Simulation summary

We ran DFT-LDA on CrIr$_{3}$ (P6$_{3}$/mmc, hexagonal) (uniaxial strain ∥ [0001]: +2.25%, transverse dimensions constant) (remark: doubtful) and found that its E$_{strain}$ is 14.45 meV/atom and its longitudinal stress in uniaxial tension (+) or compression (−) is 15.34 GPa. We ran SevenNet-0 (machine-learned potential) on Pb$_{3}$O$_{4}$ (P4$_{2}$/mbc, tetragonal) ((100)-plane biaxial strain: +1%) and found that its E$_{strain}$ is 0.434 meV/atom and its mean in-plane normal stress in the tension-positive convention is 0.331 GPa. When Cu3CS4 (I-42m) (+1% uniaxial strain along [001]) is calculated with r2SCAN+D3(BJ)-ATM, the E$_{strain}$ is 0.384 meV/atom and the longitudinal stress in uniaxial tension (+) or compression (−) is 0.767 GPa. When Cr$_{2}$FeGaN (P4/mmm, tetragonal) ((001)-plane biaxial strain: -1.2%) is calculated with DFT (PBEsol), the E$_{strain}$ is 5.515 meV/atom and the mean in-plane normal stress in the tension-positive convention is -7.077 GPa. We ran DFT (PBEsol) on Pb7SSe5Te (R3m) (+3% uniaxial strain along [0001]) and found that its E$_{strain}$ is 3.802 meV/atom and its longitudinal stress in uniaxial tension (+) or compression (−) is 1.456 GPa. We ran CHGNet 0.3.0 (machine-learned potential) on NiPtAu$_{2}$Ag$_{4}$ (Pm, monoclinic) ((001)-plane biaxial strain: +1.5%) and found that its E$_{strain}$ is 3.196 meV/atom and its mean in-plane normal stress in the tension-positive convention is 1.710 GPa. When SiO$_{2}$ (Cc, monoclinic) (shear strain of +3% between the [010] and [001] directions) is calculated with DFT (r2SCAN), the E$_{strain}$ is 1.188 meV/atom and the tangential stress is 0.846 GPa. We ran Tersoff (force field) on CSi$_{5}$ (C222, orthorhombic) (+4.5% biaxial strain in (010), no Poisson relaxation) and found that its E$_{strain}$ is 53.90 meV/atom and its mean in-plane normal stress in the tension-positive convention is 10.92 GPa. When BaSrNiSbO$_{6}$ (F$\bar{4}$3m, cubic) ((001)-plane biaxial strain: -2%) is calculated with PET-MAD-S 1.6 (machine-learned potential), the E$_{strain}$ is 6.908 meV/atom and the mean in-plane normal stress in the tension-positive convention is -4.440 GPa. We ran PET-OMAD-S+D3(BJ) (machine-learned potential) on ordered Al$_{2}$Sn$_{0.5}$Si$_{0.5}$Te (I$\bar{4}$, tetragonal) ((001)-plane biaxial strain: +1%) and found that its E$_{strain}$ is 1.195 meV/atom and its mean in-plane normal stress in the tension-positive convention is 0.705 GPa. We ran PET-OMAD-S (machine-learned potential) on ordered In$_{0.8}$Al$_{0.1}$Ga$_{0.1}$As (Cm, monoclinic) (+1% strain applied along the [010] axis) and found that its E$_{strain}$ is 0.665 meV/atom and its longitudinal stress in uniaxial tension (+) or compression (−) is 0.749 GPa. We ran HSE12s+SOC on LuIrAl (P$\bar{6}$2m, hexagonal) ((0001)-plane biaxial strain: -3.6%) (remark: doubtful) and found that its E$_{strain}$ is 15.41 meV/atom. We ran DFT (PBEsol) on CdZn$_{2}$SeTe$_{2}$ (P3m1, trigonal) (uniaxial strain ∥ [11$\bar{2}$0]: +1.5%, transverse dimensions constant) and found that its E$_{strain}$ is 1.349 meV/atom and its longitudinal stress in uniaxial tension (+) or compression (−) is 1.139 GPa. When Ga$_{2}$Al$_{2}$B$_{3}$As$_{7}$ (R3m, rhombohedral) ((0001)-plane biaxial strain: +1.5%) is calculated with DFT (r2SCAN), the E$_{strain}$ is 5.056 meV/atom and the mean in-plane normal stress in the tension-positive convention is 2.799 GPa. We ran PET-MAD-S 1.6 (machine-learned potential) on AgInSe$_{2}$ (R$\bar{3}$m, rhombohedral) (shear strain of +1.2% between the [0001] and [11$\bar{2}$0] directions) and found that its E$_{strain}$ is 0.158 meV/atom and its tangential stress is 0.194 GPa. We ran MACE-MPA-0 (machine-learned potential) on Ba$_{2}$PtCuSb$_{2}$ (P$\bar{6}$m2, hexagonal) ((0001)-plane biaxial strain: +1.5%) and found that its E$_{strain}$ is 5.403 meV/atom and its mean in-plane normal stress in the tension-positive convention is 1.868 GPa. We ran SevenNet-0 (machine-learned potential) on CuMnO$_{2}$ (P$\bar{1}$, triclinic) (-1% strain applied along the [100] axis) and found that its E$_{strain}$ is 0.489 meV/atom and its longitudinal stress in uniaxial tension (+) or compression (−) is -1.343 GPa. We ran MACE-MPA-0+D3(BJ) (machine-learned potential) on Cs$_{3}$AuGe$_{4}$ (Pmmn, orthorhombic) (+2.4% biaxial strain in (001), no Poisson relaxation) and found that its E$_{strain}$ is 5.165 meV/atom and its mean in-plane normal stress in the tension-positive convention is 0.882 GPa. We ran MEAM (force field) on CSi$_{7}$ (P$\bar{4}$m2, tetragonal) (-1.5% strain applied along the [110] axis) and found that its E$_{strain}$ is 1.609 meV/atom and its longitudinal stress in uniaxial tension (+) or compression (−) is -1.955 GPa. When Ta8Co (I4/mmm) (-3% biaxial strain in the (001) plane) is calculated with EAM (force field), the E$_{strain}$ is 15.95 meV/atom and the mean in-plane normal stress in the tension-positive convention is -4.835 GPa. When CsInMo$_{2}$O$_{8}$ (P$\bar{3}$m1, trigonal) (+1.2% strain applied along the [11$\bar{2}$0] axis) is calculated with DFT (r2SCAN), the E$_{strain}$ is 0.457 meV/atom and the longitudinal stress in uniaxial tension (+) or compression (−) is 0.723 GPa. We ran PET-MAD-S 1.6 (machine-learned potential) on LiScTaCoCu2Al3 (Pm) (+1.6% biaxial strain in the (001) plane, other dimensions held) and found that its E$_{strain}$ is 5.414 meV/atom and its mean in-plane normal stress in the tension-positive convention is 3.472 GPa. We ran DFT (r2SCAN) on PbGeSi (P$\bar{3}$m1, trigonal) ((0001)-plane biaxial strain: -2.4%) (remark: doubtful) and found that its E$_{strain}$ is -3.107 meV/atom. We ran rVV10 on CHN$_{5}$O$_{3}$ (Cc, monoclinic) (-2.4% strain applied along the [001] axis) and found that its E$_{strain}$ is 0.312 meV/atom and its longitudinal stress in uniaxial tension (+) or compression (−) is -0.378 GPa. We ran MACE-MPA-0 (machine-learned potential) on K$_{2}$MnCl$_{4}$Br$_{2}$ (I4/mmm, tetragonal) (+1.2% strain applied along the [001] axis) and found that its E$_{strain}$ is 0.156 meV/atom and its longitudinal stress in uniaxial tension (+) or compression (−) is 0.144 GPa. When Hf$_{5}$TaAg$_{2}$ (P$\bar{4}$m2, tetragonal) (-1.2% strain applied along the [001] axis) is calculated with PET-MAD-S 1.6 (machine-learned potential), the E$_{strain}$ is 1.840 meV/atom and the longitudinal stress in uniaxial tension (+) or compression (−) is -2.493 GPa. We ran DFT (PBEsol) on MnB$_{4}$ (Pnnm, orthorhombic) ((100)-plane biaxial strain: +3%) (remark: doubtful) and found that its E$_{strain}$ is 27.33 meV/atom. We ran GFN1-xTB (tight binding) on InAl$_{3}$BAs$_{5}$ (R3m, rhombohedral) (shear strain of +0.75% between the [11$\bar{2}$0] and [1$\bar{1}$00] directions) and found that its E$_{strain}$ is 0.056 meV/atom and its tangential stress is 0.144 GPa. We ran DFT (PBEsol) on ZnTa2O6 (C2) (-2.4% biaxial strain in the (001) plane) and found that its E$_{strain}$ is 11.57 meV/atom and its mean in-plane normal stress in the tension-positive convention is -5.849 GPa. We ran SevenNet-l3i5 (machine-learned potential) on Mo2FeB2 (P4/mbm) (+1.6% biaxial strain in the (110) plane) and found that its E$_{strain}$ is 8.013 meV/atom and its mean in-plane normal stress in the tension-positive convention is 7.425 GPa. When Fe$_{5}$Sn (P$\bar{3}$m1, trigonal) (-4.5% biaxial strain in (0001), no Poisson relaxation) is calculated with PET-OMat-S (machine-learned potential), the E$_{strain}$ is 48.56 meV/atom and the mean in-plane normal stress in the tension-positive convention is -12.95 GPa. We ran DFT (r2SCAN) on ZnSiO$_{3}$ (Ibam, orthorhombic) (uniaxial strain ∥ [001]: +2%, transverse dimensions constant) and found that its E$_{strain}$ is 5.483 meV/atom and its longitudinal stress in uniaxial tension (+) or compression (−) is 6.261 GPa.